Formula & Case & Method & Remark & Quadrupole coupling C_Q of ¹⁷O [MHz] & Field-gradient asymmetry η \\
\hline
a-InGaZnO4 cooled at a rate of 270 × 10¹² K/s & O atom (bonded to 1 In, 1 Ga and 1 Zn; 2.68 Å from the defect) at an O vacancy holding one H (charge -1; as H on metal; the missing O was bonded to 2 In, 1 Ga and 1 Zn; nearest metals In at 1.9 Å, Ga at 1.9 Å, Zn at 2.0 Å, In at 2.7 Å and Ga at 3.6 Å) & r2SCAN & such values missed their lab check; a learned potential made the glass; it may ionize in a larger cell; metals trap two of the electrons, and in HSE06 such forms are almost never as stable as charge +1 & 3.95 & 0.10 \\